DFT results

HSE06 gives AgMg2GaTe4 (I-42m) a HSE06 Fermi surface complexity factor for electrons of 1, a smallest principal electron effective mass (HSE06) of 0.18 mₑ, an effective mass m* of electrons along the axis of largest mass from the HSE06 hybrid functional of 0.20 mₑ, a minimum vertical separation between the two lowest conduction bands near the CBM (HSE06) of 0.82 eV, an assured electron complexity factor (HSE06) of 0.9 and an assured DOS mass md* for electrons from HSE06 of 0.17 mₑ. HSE06 predicts that wurtzite-derived Zn3MoN4 has a HSE06 Fermi surface complexity factor for electrons of 2.5, a smallest principal electron effective mass (HSE06) of 1.49 mₑ, an effective mass m* of electrons along the axis of largest mass from the HSE06 hybrid functional of 2.58 mₑ, a minimum vertical separation between the two lowest conduction bands near the CBM (HSE06) of 0.01 eV, an assured electron complexity factor (HSE06) of 1.6 and an assured DOS mass md* for electrons from HSE06 of 2.55 mₑ. HSE06 predicts that RhSbTe (P2_13) has a HSE06 Fermi surface complexity factor for electrons of 2.4, a smallest principal electron effective mass (HSE06) of 1.24 mₑ, an effective mass m* of electrons along the axis of largest mass from the HSE06 hybrid functional of 1.24 mₑ, a minimum vertical separation between the two lowest conduction bands near the CBM (HSE06) of 0.00 eV, an assured electron complexity factor (HSE06) of 2.4 and an assured DOS mass md* for electrons from HSE06 of 2.20 mₑ. HSE06 predicts that antimony trifluoride (Ama2) has a HSE06 Fermi surface complexity factor for electrons of 5.1, a smallest principal electron effective mass (HSE06) of 0.969 mₑ, an effective mass m* of electrons along the axis of largest mass from the HSE06 hybrid functional of 3.31 mₑ, a minimum vertical separation between the two lowest conduction bands near the CBM (HSE06) of 0.23 eV, an assured electron complexity factor (HSE06) of 2.4 and an assured DOS mass md* for electrons from HSE06 of 2.44 mₑ. HSE06 predicts that KTlCl4 (I4_1/a) has a HSE06 Fermi surface complexity factor for electrons of 0.9, a smallest principal electron effective mass (HSE06) of 0.638 mₑ, an effective mass m* of electrons along the axis of largest mass from the HSE06 hybrid functional of 0.85 mₑ, a minimum vertical separation between the two lowest conduction bands near the CBM (HSE06) of 0.79 eV, an assured electron complexity factor (HSE06) of 0.9 and an assured DOS mass md* for electrons from HSE06 of 0.66 mₑ. HSE06 predicts that AgInSnSe4 (I-4) has a HSE06 Fermi surface complexity factor for electrons of 0.9, a smallest principal electron effective mass (HSE06) of 0.15 mₑ, an effective mass m* of electrons along the axis of largest mass from the HSE06 hybrid functional of 0.19 mₑ, a minimum vertical separation between the two lowest conduction bands near the CBM (HSE06) of 1.67 eV, an assured electron complexity factor (HSE06) of 0.9 and an assured DOS mass md* for electrons from HSE06 of 0.15 mₑ. HSE06 gives cyanogen (Pbca) a HSE06 Fermi surface complexity factor for electrons of 1, a smallest principal electron effective mass (HSE06) of 1.42 mₑ, an effective mass m* of electrons along the axis of largest mass from the HSE06 hybrid functional of 3.38 mₑ, a minimum vertical separation between the two lowest conduction bands near the CBM (HSE06) of 0.16 eV, an assured electron complexity factor (HSE06) of 1 and an assured DOS mass md* for electrons from HSE06 of 2.18 mₑ. HSE06 gives Sc3MoN4 (P2/c) (remark: without spin-orbit coupling) a HSE06 Fermi surface complexity factor for electrons of 2.5, a smallest principal electron effective mass (HSE06) of 0.50 mₑ, an effective mass m* of electrons along the axis of largest mass from the HSE06 hybrid functional of 2.02 mₑ, a minimum vertical separation between the two lowest conduction bands near the CBM (HSE06) of 0.19 eV, an assured electron complexity factor (HSE06) of 2.5 and an assured DOS mass md* for electrons from HSE06 of 1.50 mₑ. HSE06 predicts that Ga2SiS (I-42d) has a HSE06 Fermi surface complexity factor for electrons of 3.9, a smallest principal electron effective mass (HSE06) of 0.36 mₑ, an effective mass m* of electrons along the axis of largest mass from the HSE06 hybrid functional of 0.53 mₑ, a minimum vertical separation between the two lowest conduction bands near the CBM (HSE06) of 0.00 eV, an assured electron complexity factor (HSE06) of 1.9 and an assured DOS mass md* for electrons from HSE06 of 0.59 mₑ. HSE06 predicts that InSnBr3 (R3c) has a HSE06 Fermi surface complexity factor for electrons of 0.9, a smallest principal electron effective mass (HSE06) of 0.76 mₑ, an effective mass m* of electrons along the axis of largest mass from the HSE06 hybrid functional of 0.98 mₑ, a minimum vertical separation between the two lowest conduction bands near the CBM (HSE06) of 0.27 eV, an assured electron complexity factor (HSE06) of 0.9 and an assured DOS mass md* for electrons from HSE06 of 0.85 mₑ. HSE06 predicts that SnN2 (Pa-3) has a HSE06 Fermi surface complexity factor for electrons of 7.3, a smallest principal electron effective mass (HSE06) of 0.69 mₑ, an effective mass m* of electrons along the axis of largest mass from the HSE06 hybrid functional of 0.69 mₑ, a minimum vertical separation between the two lowest conduction bands near the CBM (HSE06) of 1.67 eV, an assured electron complexity factor (HSE06) of 7.3 and an assured DOS mass md* for electrons from HSE06 of 2.57 mₑ. HSE06 gives tetragonal Ru2Ge3 a HSE06 Fermi surface complexity factor for electrons of 2.1, a smallest principal electron effective mass (HSE06) of 1.93 mₑ, an effective mass m* of electrons along the axis of largest mass from the HSE06 hybrid functional of 14.89 mₑ, a minimum vertical separation between the two lowest conduction bands near the CBM (HSE06) of 0.00 eV, an assured electron complexity factor (HSE06) of 2.1 and an assured DOS mass md* for electrons from HSE06 of 4.41 mₑ.